- gaseous SeCl4, name: selenium tetrachloride: binary-encounter-Bethe (BEB) theory on Hartree-Fock orbitals with an ωB97M-V threshold (remark: this method missed its lab check) peak total electron-impact ionization cross section 15.5 Å²
- amorphous In-Zn oxide (In:Zn = 5:1), O atom (bonded to 4 In; 2.62 Å from the defect) at interstitial H (charge -1; as H on metal; nearest metals In at 1.9 Å, In at 1.9 Å, In at 3.1 Å, In at 3.3 Å and Zn at 3.4 Å): r2SCAN (remark: not checked against measurements; a learned potential made the glass; usually not the lowest form at this charge; without the cell's charged background, about 0.2 eV higher per unit of positive charge; with the core hole its sign may differ) initial-state O 1s binding-energy shift (relative to its element's mean in the defect-free film) -0.11 eV, initial-state O 1s binding-energy shift (relative to the same atom without the defect) -0.29 eV
- Sb substituting for Si at the metastable form of the coincidence interface of Si-terminated NiSi2(111) with N-terminated TiN(111), one solute atom per 0.88 nm², matched at 7:12 surface cells, rotated by 10.9°, TiN strained by -2.8% and -2.8%: r2SCAN (remark: not checked against measurements; an idealized interface, with no sites tried inside the TiN; the clean interface may be only metastable; the fracture surfaces are metastable; the conductor would break within itself first) free-surface segregation energy from a substitutional site in bulk NiSi2 (negative if bound) (solute on the TiN fracture surface) -3.43 eV
- MoO2Cl2* dissociation to MoOCl2* + O* on CH3/Mo(321) with 7.2 CH3 species/nm², in-plane cell area 1.11 nm²: rev-vdW-DF2 (remark: the saddle has no imaginary mode on a rigid slab; the layer rearranges into a higher form than its reference, and a lower one may exist; the search may have missed a lower arrangement of the layer) Mo-O distance in the transition state (breaking bond) 2.91 Å, net Bader charge on the adsorbate in the transition state -2.40 e, zero-point correction to the forward barrier -0.02 eV
- the gas-phase oxidative addition Pt(CH3)2 + HBr → PtH(CH3)2Br: ωB97M-V//ωB97X-D3(BJ) (remark: this method missed its lab check on transition metals' reaction enthalpies; the path may end in a higher isomer of the product) reaction enthalpy at 298 K -113.0 kJ/mol, Gibbs energy of reaction at 100 °C and 1 bar -62.7 kJ/mol, Gibbs energy of reaction at 200 °C and 1 bar -48.7 kJ/mol, Gibbs energy of reaction at 300 °C and 1 bar -34.7 kJ/mol, Gibbs energy of reaction at 400 °C and 1 bar -20.7 kJ/mol
- amorphous HfF4, ligand transfer F* + TiCl4 → Cl* + TiFCl3, which hands Cl to a top Hf atom (originally bonded to 6 F), 1.39 nm² cell: HSE06-D3(BJ)//r2SCAN+rVV10 (remark: r2SCAN+rVV10 missed its lab check on barriers; a higher saddle may lie on the way; a lower path may exist; a more strongly bound state lies off this path; one site of one small amorphous model) overall barrier (largest rise from any state to a later one, desorption included) 0.83 eV
- bare Ir(111) surface, Ir atom (bonded to 5 C, and to 3 Ir of the surface) of intact adsorbed (1,5-cyclooctadiene)(ethylcyclopentadienyl)iridium, adsorption density 0.63 nm⁻²: r2SCAN ΔSCF on r2SCAN+rVV10 geometries (remark: its lab check passed, but had no case like this; partly dissociated, with a bond stretched by over 18%; less sure for a transition metal in a compound) core-level Ir 4f7/2 binding energy (from the Fermi level, calibrated to one measured line) 60.83 eV, core-level Ir 4f7/2 binding-energy shift (relative to the substrate's own line) 0.02 eV, initial-state part of the Ir 4f7/2 shift (relative to the substrate's own line) -0.40 eV, final-state (screening) part of the Ir 4f7/2 shift (relative to the substrate's own line) 0.42 eV
- clean (2×2) adatom-reconstructed Si(111) surface, with rest atoms, after uptake of 1.3 F atoms/nm², surface area of 1.53 nm² per cell: rev-vdW-DF2//r2SCAN+rVV10 (remark: r2SCAN+rVV10 missed its lab check on level shifts) shift of the vacuum level from the unmodified surface (against the potential deep in the slab) 0.24 eV
- cleavage of Ta(CH3)3Cl2* into Ta(CH3)3Cl* + Cl* on an Al3Ta(110) slab terminated by Al and pre-covered by 3.6 CH3CH(CH2)CH3 per nm², in-plane cell area 1.4 nm²: rev-vdW-DF2 (remark: this method missed its lab check on clean surfaces' barriers; the barrier may be too high, as the path starts above the reactants' lowest state; the saddle has no imaginary mode on a rigid slab; the layer rearranges into a higher form than its reference, and a lower one may exist; it binds differently on the clean surface) energy of the transition state less that on the clean surface, both relative to the gas 0.88 eV
- the gas-phase protolysis SiH2F2 + H2 → SiH3F + HF: transition-state theory with Eckart tunneling on CCSD(T)//ωB97X-D3(BJ) (remark: the same calculation in ωB97M-V missed its lab check on rates) log10 of the rate constant in cm³ molecule⁻¹ s⁻¹ (100 °C, high-pressure limit) -47.8, log10 of the rate constant in cm³ molecule⁻¹ s⁻¹ (200 °C, high-pressure limit) -40.3, log10 of the rate constant in cm³ molecule⁻¹ s⁻¹ (300 °C, high-pressure limit) -35.3, log10 of the rate constant in cm³ molecule⁻¹ s⁻¹ (400 °C, high-pressure limit) -31.8
- freestanding GeO2 thin film with (001) surfaces and 6 cation layers derived from the orthorhombic α-PbO2-type structure (Pbcn), 4.3 × 5.3 × 4.8 Å cell setting, 2×1 lateral supercell, uptake of 2 H2O per 46 Å² of each surface: r2SCAN on r2SCAN+rVV10 geometries (remark: not checked against measurements; sensitive to the arrangement of H) magnitude of the difference between its faces' vacuum levels 0.00 eV
- bare monoclinic ZrO2(-111), C atom (bonded to 3 H and Al; one of 2 alike) of intact adsorbed AlMe2(OiPr), coverage 0.75 per nm²: PBEsol ΔSCF on r2SCAN+rVV10 geometries (remark: not checked against measurements) core-level C 1s binding-energy shift (relative to C bonded to 3 H and Al in gaseous AlMe2(OiPr)) -1.04 eV
- an adlayer of NO on Rh(100), 1.16 nm² cell: RPBE//rev-vdW-DF2 (remark: at best metastable in rev-vdW-DF2; a forced packing, past saturation) mean adsorption energy per adsorbate (negative if bound) (15.5 per nm²) -1.00 eV
- monoclinic HfO2(-111) hydroxylated to 2.3 bridged and 2.3 terminal OH groups/nm², Br atom (bonded to Si, and to 2 Hf of the surface) of intact adsorbed SiBr4, adsorption density 0.76 nm⁻²: r2SCAN+rVV10 (remark: partly dissociated, with a bond stretched by over 18%; at best metastable, as a reacted form is lower) bond length Br-Si 2.62 Å, shortest bond length Br-Hf (to the surface) 2.81 Å, longest bond length Br-Hf (to the surface) 3.34 Å, height above the adsorbate-free surface's top heavy atom 0.5 Å
- ligand redistribution RuF5(g) + SiH2I2(g) → RuF4I(g) + SiH2FI(g): r2SCAN-D4 on a saddle from the learned potential OrbMol-v2 (remark: not checked against measurements; DFT didn't confirm this saddle) transition-state electronic energy relative to the separated reactants (quartet path, step 2 of 3) -23.4 kJ/mol
- amorphous oxide with a metal composition of In:Ga:Zn = 2:1:1, O atom (of a hydroxyl; neighbours In at 2.10 Å (which has 5 O), In at 2.17 Å (5 O), In at 2.27 Å (6 O); H at 0.997 Å; 1.0 Å from the defect) at interstitial H (charge +1; as a hydroxyl; nearest metals In at 2.4 Å, In at 2.5 Å, Ga at 2.6 Å, In at 2.8 Å and In at 3.0 Å): r2SCAN with a full core hole (remark: such values missed their lab check; a learned potential made the glass) shift of the onset of the O K-edge absorption (relative to the same atom without the defect) 2.18 eV, shift of the centroid of the O K-edge absorption (relative to the same atom without the defect) 1.01 eV
- 4H-SiC (P63mc) with O on 1.56% of the C sites (7.6×10²⁰ cm⁻³), periodic array of neutral dopants, site beside 4 Si (quasi-cubic), at the undoped r2SCAN lattice, site symmetry m, no spin-orbit coupling: LAK on r2SCAN geometries (remark: not checked against measurements; another form is close in energy, and other methods may prefer it; other states lie between the host-like edges) calculated change in the band gap on doping (between the host-like band edges) 0.055 eV
- amorphous gallium zinc oxide with an atomic Ga:Zn ratio of 2:1, Ga atom (neighbours O at 1.87, 1.91, 1.93, 1.93 and 2.07 Å; nearest metal Ga at 2.99 Å; 5.38 Å from the defect) at an O vacancy holding one H (charge 0; as H on metal; the missing O was bonded to 2 Ga and 1 Zn; nearest metals Zn at 1.7 Å, Ga at 1.8 Å, Ga at 2.2 Å, Zn at 3.8 Å and Zn at 3.8 Å): HSE06 on r2SCAN geometries (remark: not checked against measurements; a learned potential made the glass; the structure isn't a minimum in HSE06; it may ionize in a larger cell; this method's Ga and In couplings were 30 to 70% too small in two measured radicals; the isotropic part lacks core polarization; this form is never the stable one in HSE06) isotropic ⁶⁹Ga hyperfine coupling 117 MHz, principal ⁶⁹Ga hyperfine value (smallest in size) 115 MHz, principal ⁶⁹Ga hyperfine value (middle in size) 115 MHz, principal ⁶⁹Ga hyperfine value (largest in size) 122 MHz
- O vacancy defect near the interface of an amorphous SiO2 film with a β-Ga2O3(010) substrate, 5.3 Å into the β-Ga2O3 layer from interface 1, site with 3 gallium neighbours: HISS (remark: one site in one model; a metastable level in HSE06; the same calculation in HSE06 missed its lab check) transition level above valence band of β-Ga2O3 (+2/+1) 3.97 eV, transition level above valence band of β-Ga2O3 (+1/0) 3.22 eV
- GaAlAs2:Te (P-4m2, 6.25% of As sites, [Te] = 1.4×10²¹ cm⁻³), long-range-ordered alloy, regularly spaced neutral dopants, constrained to the pristine r2SCAN cell, no SO coupling: LAK on r2SCAN geometries (remark: not checked against measurements) number of free electrons per dopant 1
- amorphous Ga-Zn oxide (Ga:Zn = 1:1), O atom (bonded to 1 Ga and 3 Zn; to 1 Ga and 2 Zn without the defect; 3.79 Å from the defect) at an O vacancy (charge 0; the missing O was bonded to 2 Ga and 1 Zn; nearest metals Ga at 1.7 Å, Zn at 1.9 Å, Ga at 2.9 Å, Ga at 3.0 Å and Ga at 3.6 Å): LAK on r2SCAN geometries (remark: such values missed their lab check; a learned potential made the glass; includes a lasting rearrangement of the glass) quadrupole coupling C_Q of ¹⁷O 2.44 MHz
- formation of neutral [Cd(C4H4O6)(H2O)5] plus H2O and H⁺ from the [Cd(C4H5O6)(H2O)6]⁺ cation in water, ligand, in any protonation state: L-tartrate: PBE0-D3(BJ)/SMD//B3LYP-D4 with 12 explicit outer waters (remark: the same calculation in ωB97M-V/SMD missed its lab check; the method's mean absolute error on like measurements is 2.2 log units) pKa at 25 °C 0.9
- NiSi in Pnma, Pt-O pair (Pt on Ni's site and O off-centre on a vacant Ni site), MnP type structure, 96-site supercell, 3.42 Å apart, on lattice sites 3.34 Å apart, sharing 1 host neighbour, O beside 3 Si: PBEsol on rescaled r2SCAN geometries (remark: not checked against measurements; may include binding to the vacancy beside O; the interaction reaches far, so further shells and periodic images may matter) binding energy (positive if they attract) 0.128 eV
- rhombohedral Sb2Te3 in R-3m, Sr on Sb's site: r2SCAN+rVV10 with HSE06 band edges + a hydrogenic model with r2SCAN's band mass (remark: an unsure finite-size correction; spin-orbit coupling matters here, and is left out; this method missed its lab check) transition level above valence band (0/-1) 0.00 eV, transition level below conduction band (0/-1) 0.43 eV
- Si2H6* splitting into 2 SiH3* on Si-terminated TaSi2(10-12) precovered with 6.5 I per nm², in-plane cell area 1.53 nm²: rev-vdW-DF2 (remark: this method missed its lab check on clean surfaces' barriers; the surface itself rearranges; the layer rearranges into a higher form than its reference, and a lower one may exist; the search may have missed a lower arrangement of the layer; any barrier to entering the layer is left out; no saddle, and the path may rise further) energy of the proposed path's top relative to the gas-phase reactant 1.29 eV
- rutile SnO2, substitutional Tc on the Sn site, charge +2, spin 1/2, about D2h symmetry, nucleus: O with 1 Tc at 1.93 Å and 2 Sn at 2.14 to 2.17 Å, 1.93 Å from the atom with the most spin, mean of 4 alike: HSE06 isotropic ¹⁷O hyperfine coupling a 0.64 MHz, axial ¹⁷O hyperfine coupling b (A∥ = a + 2b) -6.67 MHz, quadrupole coupling eQVzz/h of ¹⁷O 3.00 MHz, field-gradient asymmetry η 0.58, net spin on the atom (in its Voronoi cell) 0.026 electrons, net p spin on the atom (in its PAW sphere) 0.004 electrons
- the aqueous cleavage of the Zr-N bond of ZrF3-NH2 (a cluster model of the oxidised surface of a nitride of Zr) by OH⁻, 3 further explicit waters, etchant at 1 mol/L, hydrolysis: PBE0-D3(BJ)/SMD//B3LYP-D4 (remark: this method missed its lab check; includes the metal's uptake of water; the metal may hold too few waters) Gibbs energy of the reactant complex relative to the separated reactants (25 °C) -170.4 kJ/mol, Gibbs energy of the transition state relative to the separated reactants (Zr-N breaks, 25 °C) -126.3 kJ/mol, Gibbs energy of the product complex relative to the separated reactants (25 °C) -161.3 kJ/mol
- one Ca atom on a free-standing octahedral (1T) HfS2 monolayer missing one S atom from the upper face and a nearest S atom from the lower face: r2SCAN+rVV10 (remark: not checked against measurements) barrier to pass through the sheet from where it lands 2.17 eV
- amorphous oxide with a metal composition of In:Ga:Zn = 10:1:1, O atom (bonded to 3 In; 3.73 Å from the defect) at an O vacancy holding two H (charge +2; as one H on metal and a hydroxyl; the missing O was bonded to 3 In and 1 Ga; nearest metals Ga at 1.8 Å, In at 2.2 Å, In at 2.5 Å, In at 2.8 Å and In at 3.6 Å): r2SCAN (remark: not checked against measurements; a learned potential made the glass; includes a lasting rearrangement of the glass; without the cell's charged background, about 0.2 eV higher per unit of positive charge; with the core hole its sign may differ) initial-state O 1s binding-energy shift (relative to its element's mean in the defect-free film) -0.48 eV, initial-state O 1s binding-energy shift (relative to the same atom without the defect) 0.18 eV
- P21/c HfO2 with 6.25% of the cations replaced by La, charge-balanced by O vacancies at 1.56% site concentration, epitaxial constraint: polar phase (111), biaxial strain +3%, orientation of lowest energy for this phase, 1 SQS, Hf30La2O63: r2SCAN+rVV10 (remark: not checked against measurements) shortest edge of the pseudocubic cell 4.999 Å, middle edge of the pseudocubic cell 5.163 Å, longest edge of the pseudocubic cell 5.341 Å
- the gas-phase oxidative addition Pt(CH2CHCH2)2 + HCl → PtH(CH2CHCH2)2Cl: ωB97X-D3(BJ) activation entropy at 298 K and 1 bar (from separated reactants, singlet path) -130.3 J/(mol K), zero-point contribution to the activation enthalpy (from separated reactants, singlet path) 2.9 kJ/mol
- Hf1 O4 Zr1 in Pc, substitutional Zn on the Hf site, total magnetization (μB): 1 for q = -1, 0 for q = -2: DD-r2SCAN + one-dimensional multiphonon theory with HSE06 coupling (remark: one charge is never the lowest (negative U); the carrier changes its orbital on the way; the host also self-traps holes; from an extrapolated curve; near or past the s-wave limit, so it only shows fast capture; such values missed their lab check badly, and real capture can be far faster) direct multiphonon capture cross-section at 300 K (hole capture at charge -2) 8.1e-13 cm²